| Compound | Space group | Case | measured | Method | Remark | Result |
|---|---|---|---|---|---|---|
| Bi2S4Sb4Te5 | No. 8 | - | - | r²SCAN+rVV10 | - | E_form -0.25 eV/atom |
| In3Zr | - | slab cut parallel to the (100) plane, roughly 11 Å in thickness, outermost In sites occupied by Mg | - | DFT (PBEsol) | - | mean nearest-neighbour distance 2.975 Å; geometric thickness (center to center of the outermost atoms) 8.655 Å; nearest-neighbour separation between a substitutional atom and the host film 2.988 Å |
| AgCa2N | No. 63 | neutral N monovacancy (V_{N}), 32-atom cell, chemical potentials of the pure elements | - | r²SCAN+SOC | doubtful: it includes the strain energy of another functional's geometry | E_f 2.03 eV |
| La2MgO6V(11-20) | No. 148 | 8.3-Å-thick slab | - | HSE06 hybrid DFT | doubtful: the result may have an error that comes from the set-up or the analysis | largest on-site spin moment 0.810 μ_B |
| MgYZn | No. 189 | - | - | PET-OMAD-S (machine-learned potential) | - | volume 21.9 Å^3/atom |
| Ru3RhCo3 | R3m | (11-20) surface, 5.2 Å film | - | PET-OMat-S (machine-learned potential) | - | E_surf 2.48 J m⁻² |
| MgCd2STe2 | Cm | (010) surface, 6.6 Å film | - | HSE06 hybrid DFT | - | theoretical band gap 2.76 eV |
| ordered Cs0.5K0.5ZnAs | No. 164 | - | - | DFT (PBEsol) | - | c13 9.13 GPa; c33 47.16 GPa; c44 15.02 GPa; Voigt-Reuss-Hill Poisson ratio ν_VRH 0.220; polycrystalline longitudinal sound velocity 3.817 km s⁻¹; shear sound speed (polycrystalline) 2.288 km s⁻¹ |
| S4Te2W3 | No. 8 | - | - | HSE12 | - | theoretical largest energy gap near the Fermi level 1.457 eV; theoretical energy gap between occupied and unoccupied states 1.457 eV |
| Ga4IrRu2Sr | No. 166 | - | - | MS-PBEl | - | DOS within ~0.4 eV of EF 0.505 states/eV per atom |
| NiCu5Al6 | Cmmm | (010) surface, 18.5 Å film | - | HSE12s | doubtful: the k-mesh, or the interpolation on it, may be too coarse | workfunction 4.64 eV |
| Ag2ZnSnO4 | Pc | - | - | r2SCAN meta-GGA | doubtful: the gap is so narrow that the bands may be inverted | directionally averaged hole effective mass (harmonic mean) 3.129 m_e |
| CaMgS2(001) | No. 63 | 8.2-Å-thick slab | - | r2SCAN meta-GGA | - | theoretical minimum direct band gap 3.768 eV |
| GeSi3C3Sn | C2 | P substituting for C (site 4 of 4), 1 in 12 | - | r²SCAN+rVV10 | - | energy of substitution -0.54 eV |
| ordered GaP0.2Sb0.8 | No. 82 | Sn dopant on a Ga site (Sn_{Ga}) (next to 4 Sb), site fraction 1/20 | - | r2SCAN meta-GGA | - | unit-cell parameter a 9.529 Å; c 6.036 Å; average of the 4 shortest interatomic distances from the doping site 2.812 Å; ΔV_atom/V_atom 2.201 % |
| Co2Ir3Ru2(100) | No. 12 | 4.3-Å-thick slab | - | r²SCAN+rVV10 | - | theoretical band gap 0.00 eV |
| lapieite (CuNiS3Sb) | - | (010)-oriented surface, 11.1-Å-thick slab | - | DFT-LDA | - | EA 4.95 eV |
| SrS3 | Aea2 | (100) surface, 10.1 Å film | - | r2SCAN meta-GGA | - | EA 3.32 eV |
| NPtV3(100) | No. 12 | 4.4-Å-thick slab | - | HSE06 hybrid DFT | - | theoretical band gap 0.00 eV |
| ordered CdS0.25Se0.25Te0.5 | No. 121 | As dopant on a Se site (As_{Se}), site fraction 1/4 | - | r2SCAN meta-GGA | - | unit-cell parameter a 6.328 Å; c 12.37 Å; average of the 4 shortest interatomic distances from the doping site 2.644 Å; ΔV_atom/V_atom -0.117 % |
| IrTi3(110) | No. 225 | 8.8-Å-thick slab | - | HSE06 hybrid DFT | - | workfunction 4.31 eV |
| Pb5S4Te | Immm | (001) surface, 10.6 Å film | - | HSE06 hybrid DFT | - | EA 4.29 eV |
| Al | No. 71 | Ir substitutional (Ir_{Al}), site fraction 1/48 | - | r2SCAN meta-GGA | - | DOS within ~0.4 eV of EF 0.364 states/eV per atom |
| Pb2CdSTe2 | P-3m1 | (10-10) surface, 11.3 Å film | - | HSE06 hybrid DFT | - | theoretical band gap 0.80 eV |
| PbSnTe2 | No. 166 | - | - | r2SCAN meta-GGA | - | E_form -0.38 eV/atom |
| BC4CuN4 | No. 215 | Cd dopant on a Cu site (Cd_{Cu}), site fraction 1/4 | - | r2SCAN meta-GGA | - | unit-cell parameter a 5.457 Å; average of the 4 shortest interatomic distances from the doping site 2.164 Å; ΔV_atom/V_atom 4.062 % |
| Ag5Cu2 | No. 139 | - | - | PET-MAD-S 1.6 (machine-learned potential) | - | c44 51.57 GPa; Voigt-Reuss-Hill Poisson ratio ν_VRH 0.349; polycrystalline longitudinal sound velocity 3.691 km s⁻¹; shear sound speed (polycrystalline) 1.776 km s⁻¹; Debye temperature from elastic wave velocities 237.5 K |
| epsilon-Al8Fe5 | - | Au dopant on an Al site (Au_{Al}) (12-fold site), site fraction 1/16 | - | r2SCAN meta-GGA | - | DOS within ~0.4 eV of EF 0.451 states/eV per atom; electron spin polarization in an energy window around EF -59.18 %; largest on-site spin moment 2.269 μ_B |
| NbTi(110) | No. 129 | 6.9-Å-thick slab | - | r2SCAN meta-GGA | - | workfunction 4.59 eV |
| MgIr2O6 | P42/mnm | - | - | r2SCAN meta-GGA | - | volume 10.5 Å^3/atom |
| beta-GaN | - | Se dopant on a Ga site (Se_{Ga}), site fraction 1/16 | undoped GaN (zinc-blende, F-43m): band gap 3.27 eV (approximate value) | HSE06 hybrid DFT | - | theoretical largest energy gap near the Fermi level 1.363 eV; theoretical energy gap between occupied and unoccupied states 1.363 eV; net spin magnetic moment per cell 1 μ_B; largest on-site spin moment 0.438 μ_B |
| Ag2RaSe4Sn | No. 23 | - | - | BEEF-vdW | - | theoretical band gap 0.42 eV |